Simulation summary

According to HSE, V_Hf in HfOS (hafnium oxysulfide) (P2_13, #198) has an E(0/-3) - E_VBM of 1.74 eV, an E_CBM - E(0/-3) of 2.27 eV, an E(-3/-4) - E_VBM of 1.75 eV and an E_CBM - E(-3/-4) of 2.26 eV.